First-principles data

| compound | space group | system | method | remark | result |
|---|---|---|---|---|---|
| CMo2 | Pbcn | diffusion of interstitial N, N on the C site with that atom kicked out in the ground state, along the fastest diffusion direction, [001] | RPBE + harmonic transition-state theory on rescaled r2SCAN geometries and vibrations | not checked against measurements; the lowest interstitial has a host atom off its site, which may take a high barrier to reach; in the undisturbed crystal it would dissolve less, bind to vacancies more strongly and perhaps move faster; one saddle of the network is mostly a move of host atoms, with an assumed prefactor; most of the impurity would be trapped at vacancies, so a measured diffusivity would be lower; reaching this path from the most stable site may cost more | log10 of the diffusion coefficient in m²/s at 100 °C -26.3; log10 of the diffusion coefficient in m²/s at 400 °C -17.5; log10 of the diffusion coefficient in m²/s at 800 °C -13.4; activation energy for diffusion from the Arrhenius slope at 400 °C 1.47 eV; log10 of the diffusion pre-exponential factor D0 (m²/s) at 400 °C -6.5 |
| strontium-doped Hf0.5Zr0.5O2 in the polar Pca2_1 phase, Sr on 6.25% of cation sites with compensating V_O on 3.12% of O sites | - | epitaxial constraint: polar phase (111), biaxial strain 0%, orientation of lowest energy for this phase, 1 SQS, Hf15Zr15Sr2O62 | HSE06 on r2SCAN+rVV10 geometries | not checked against measurements | relative energy (polar Pca2_1 film = 0) -0.2 meV per formula unit |
| Ta(NMe2)5 adsorbed on Ge(100)-(2×1), with one OH and one H on each dimer, and every OH on the same side of the row | - | coverage 0.78 per nm², reacted: split into TaC8H25N4O (with OH from the surface, unbound) and C2H6N (on Ge), 1 Ta-N bond opened | r2SCAN+rVV10 | not checked against measurements; other products may be lower | E_ads for reactive adsorption from the gas phase (negative if exothermic) -1.20 eV |
| surface reaction OCHCH2CO_ads → CHCH2CO_ads + O_ads on single-crystal Ir(100) | - | - | harmonic transition-state theory on optB88-vdW//rev-vdW-DF2 | the same calculation in rev-vdW-DF2 missed its lab check on barriers | base-10 logarithm of the forward reaction rate constant in s⁻¹ at 200 °C 6.9; base-10 logarithm of the forward reaction rate constant in s⁻¹ at 300 °C 7.9; base-10 logarithm of the forward reaction rate constant in s⁻¹ at 400 °C 8.7; 300 °C reverse rate constant per site at unit coverages, log10(k/s⁻¹) 5.1 |
| a shorted capacitor of polar (Pca21) ZrO2 (001) between Ti-ended TiN(111) electrodes | - | 8 cation planes thick, rock-salt TiN strained to fit the film, abrupt single-domain model, polarization counted from cubic fluorite, with 1/2 O removed for each outermost cation at its top interface, at the bottom electrode | PBEsol on r2SCAN+rVV10 geometries | the same calculation in r2SCAN+rVV10 missed its lab check; a band edge is near the Fermi level in r2SCAN+rVV10, so carriers may spill into the film; electrons in the film probably pin an interface's barrier; includes any change in the interface's bonding | electron barrier change ΔΦn upon polarization switching (away from the electrode minus toward it) 0.19 eV |
| alpha-Bi2Te3 | - | Mo(i) | r2SCAN+rVV10 | - | nearest-neighbour distance dNN of Mo (neighbour: Te), charge +3 2.85 Å |
| fluorinated MgO(111), with 13.1 bridging F per nm² | - | recoil ejection of MgF3 from the surface, kick along the outward normal to the group MgF3 as a whole with ligands that it shared with its neighbours, which has 3 Mg-O and 6 F-Mg bonds to the surface and whose Mg lies 0.96 Å below the highest atom, 0.91 nm² cell at 0 K, one trajectory after a recoil of 19.11 eV | r2SCAN molecular dynamics | - | increase in potential energy at t = 74.6 fs 12.96 eV |
| Si2W | I4/mmm | vacancy-assisted Bi migration, Si-substitutional, in a pair with V_Si, rich limits at Δμi = 0 or zero vacancy formation energy, whichever is reached first, without other compounds | PBEsol on r2SCAN geometries | the same calculation in r2SCAN missed its lab check; may not be converged with the cell's size; diffusion in real samples may be far faster | diffusion activation energy at the equilibrium vacancy concentration under W-rich conditions 1.54 eV; diffusion activation energy at the equilibrium vacancy concentration under Si-rich conditions 2.21 eV |
| vapor-phase conversion of [Co(tmeda)Cl2] and SiH(CH3)3 into [CoH(tmeda)Cl] and SiCl(CH3)3 via exchange of ligands | - | tmeda: tetramethylethylenediamine | PW6B95-D3(BJ)//ωB97X-D3(BJ) | not checked against measurements | transition-state enthalpy relative to the free reactants at 298 K for the quartet pathway 93.0 kJ/mol |
| the aqueous cleavage of the Si-N bond of Si(OH)3-NHSi(NH2)3 (a cluster model of silicon nitride) by OH⁻ | - | 3 further explicit waters, etchant at 1 mol/L, associative path | ωB97M-V/SMD//B3LYP-D4 | this method missed its lab check; ωB97M-V's Si-N barriers are far below those from measured etch rates | Δ‡G at 25 °C (greatest increase from the reactants or any preceding local minimum) 54.9 kJ/mol; log10(k_Eyring/s⁻¹) per bond at 25 °C with 1 mol/L etchant 3.2; base-10 logarithm of the second-order rate constant per bond in L/(mol·s) from the Eyring equation at 25 °C and infinite dilution 3.2 |
| the gas-phase dissociative electron attachment e⁻ + Cu(nacnac)(CNMe) → Cu(CNMe) + nacnac⁻ | - | CNMe: methyl isocyanide, nacnac: N,N'-dimethyl-2,4-pentanediiminato | PBE0-D3(BJ)//ωB97X-D3(BJ) | not checked against measurements | thermodynamic threshold energy at 0 K 2.55 eV |
| 1L-TiOI2 in the NbOI2-type phase | - | in a form with the cell's two metals shifted opposite ways, on the polar form's lattice | DFT-LDA | not checked against measurements; rough, as the gap is nearly or fully closed; the gap closes away from the polar form, so it's sensitive to the k-mesh | energy difference ΔE (this structure minus the polar one) 1.06 meV per 8-atom cell |
| rutile TiO2 supercell (16 formula units) with 1 Mg and 2 Sb substituting for Ti atoms | - | lowest-total-energy arrangement found, relaxed lattice and positions, Fmm2, b ≥ a in ideal rutile axes, uniform single domain at 0 K, cell held fixed | DFT-LDA | the same calculation in r2SCAN+rVV10 missed its lab check; the rutile cell can't hold a distortion that may lower it; a very soft mode makes the permittivity uncertain along one axis; functionals disagree on whether it's polar; undoped rutile TiO2 comes out much too soft | lowest principal static dielectric constant 476; second-largest principal static dielectric constant 530; static dielectric constant εs (largest principal component) 560 |
| rhombohedral AlLaO3 | - | Co(Al), μ_tot(q = 0) = 0 μB, μ_tot(q = -1) = 1 μB, q = -1 in a metastable atomic configuration | DD-r2SCAN | a lower electronic state was found; such values missed their lab check | photoluminescence linewidth at 0 K for recombination of a conduction-band electron with the defect in charge state 0 0.70 eV; luminescence band width at 0 K for capture of a hole by the defect with charge -1 0.65 eV |
| amorphous Ga-Zn oxide (Ga:Zn = 2:1) | - | O atom (bonded to 2 Ga and 2 Zn at 1.89 to 2.05 Å), defect-free, quenched sample 8 | r2SCAN meta-GGA | such values missed their lab check; a learned potential made the glass | NQCC C_Q for ¹⁷O -2.83 MHz; asymmetry ηQ of the quadrupole coupling tensor 0.69 |
| an extra H atom in amorphous Ti47N33O20 | - | mean over cells, no tunneling | r2SCAN + harmonic transition-state theory | not checked against measurements; for H in metallic glasses such barriers are mostly above the measured ones; a learned potential made the glass; may be off by several orders of magnitude | log₁₀ D (D in m²/s) at 25 °C -35.2; log₁₀ D (D in m²/s) at 100 °C -29.4; log₁₀ D (D in m²/s) at 400 °C -19.0 |
| clean nickel (111) surface | - | ordered monolayer of the amine C6H7N (R-NH2 → RNH2*, R = phenyl), 1-molecule cell, 3.21 molecules/nm² | r2SCAN+rVV10 on rev-vdW-DF2 geometries | not checked against measurements; uncertain by about 0.2 μB | Δμ_spin of the ferromagnetic slab (coated − uncoated) -0.2 μB per molecule |
| single Pt adatom on θ-TaN(0001) carrying a complete NH layer on the next N sites | - | - | rev-vdW-DF2 | an idealized termination | distance to the closest N atom at the energetically most favorable site 1.98 Å; vertical adatom height in the most favourable adsorption site, referenced to the clean surface's outermost atom 1.03 Å; Bader charge in the ground-state adsorption site -0.23 e; abs(ms) of the adatom from Hirshfeld partitioning, lowest-energy adsorption site 0.00 μ_B |
| amorphous Ga2O3 | - | O atom (neighbours Ga at 1.81 Å (which has 4 O), Ga at 1.84 Å (4 O), Ga at 2.16 Å (5 O)), defect-free, quenched sample 7, 1 eV broadening, energy scale calibrated to ZnO's measured peak | r2SCAN with half a core hole | not checked against measurements; a learned potential made the glass | O K-edge XAS peak cross-section (1st of 4 peaks) 1.03 Mb; O K-edge XAS peak cross-section (peak 2 of 4) 0.80 Mb; O K-edge absorption cross section at the 3rd of 4 peaks 1.11 Mb; maximum cross-section of the 4th of 4 peaks in the O K-edge absorption spectrum 0.53 Mb |
| gaseous SeCl(SH) | - | name: chloro(sulfanyl)selenium | binary-encounter-Bethe (BEB) theory on Hartree-Fock orbitals with an ωB97M-V threshold | this method missed its lab check | σ_max (total electron-impact ionization) 11.0 Å² |
| amorphous In-Zn-O with In:Zn = 1:2 | - | O atom (bonded to 2 In and 2 Zn; 2.30 Å from the defect) at an O vacancy holding two H (charge +2; as one H on metal and a hydroxyl; the missing O was bonded to 2 In and 2 Zn; nearest metals Zn at 1.9 Å, In at 2.4 Å, Zn at 2.7 Å, In at 2.7 Å and Zn at 3.1 Å) | HSE06 on r2SCAN geometries | such values missed their lab check; a learned potential made the glass | NQCC C_Q for ¹⁷O -1.72 MHz |
| 4H-CSi | - | S(C)-P(Si), 4H polytype, charge +1, on the Si site with 4 C at 1.88 to 1.89 Å and the C site with 4 Si at 1.88 to 1.90 Å, atom: S with 3 Si at 2.14 to 2.15 Å and 1 P at 2.63 Å, part of the defect | HSE06 ΔSCF on r2SCAN geometries | such values missed their lab check, which had only other elements | S 2p core-level shift with respect to S_C in the +2 charge state -1.28 eV |
| oxygen vacancy near the a-ZrO2/a-SiO2 interface | - | at a depth of 1.4 Å in amorphous SiO2 from interface 2, with 2 Si and 1 Zr nearest neighbors | HSE06 hybrid DFT | one site in one model; one charge is only metastable; not converged with the cell's size; this method missed its lab check; includes rebonding | ε_vert(-1→0) − E_VBM(a-ZrO2) 4.05 eV; E(q = 0, geometry of q = -1) − E(q = 0, relaxed geometry) 1.12 eV; mass-weighted atomic displacement on charge capture or emission, ΔQ (0/-1) 6.7 amu^½ Å |
| α-Al2O3 | - | Cu(i)-C(O), charge 0, spin 1/2, about C1 symmetry, nucleus: Al with 5 O at 1.87 to 2.04 Å and 1 C at 1.97 Å, 3.55 Å from the atom with the most spin | HSE06 hybrid DFT | the isotropic part lacks core polarization | a_iso(²⁷Al) 42.2 MHz; ²⁷Al anisotropic hyperfine constant b (A∥ = a + 2b) 3.91 MHz |